Calculated properties

When wolframite-type GaTaO₄ in P2/c, monoclinic is calculated with r²SCAN+rVV10 (remark: doubtful), the hole effective mass mh* harmonically averaged over directions is 2.066 m0.
When the (010) surface of CdZnTe2 in Pmc21 (7.7 Å film) is calculated with DFT (r2SCAN), the electron affinity (EA) is 3.4 eV.